Compound, Case, Method, Combined contribution of all iron atoms to the net spin magnetisation [electrons], Combined contribution of all silicon atoms to the net spin magnetisation [electrons], Combined contribution of all zinc atoms to the net spin magnetisation [electrons]
c-Si, "zinc-iron pair (Zn_Si–Fe_i), 0 charge state, spin-2, near-Cs symmetry", HSE06 hybrid DFT, 3.16, 0.77, 0.08